{"formula": "cubic scandium trialuminide (Al3Sc)", "sg": "Pm-3m, no. 221", "case": "substitutional Ni solute on the Al site at a coherent (111) twin boundary, reflection twin, referenced to its site in the bulk", "xc": "PBEsol on rescaled r²SCAN geometries (VASP)", "remark": "not checked against measurements", "E_seg (0.0 Å from the fault midplane, coordinated by 8 Al + 4 Sc) [eV]": -0.153, "E_seg (2.3 Å from the fault midplane, coordinated by 8 Al + 4 Sc) [eV]": 0.047}
{"formula": "monoclinic gallia", "case": "rhodium substituting for gallium, charge +2, spin 1, on the Ga site with 6 O at a mean 2.00 Å, about Cs symmetry, nucleus: O with 1 Rh at 1.91 Å and 2 Ga at 1.91 Å, 1.91 Å from the atom with the most spin", "xc": "PBEsol on HSE06 geometries", "remark": "the sign means little, as η is near 1", "e²qQ/h for ¹⁷O [MHz]": 4.68}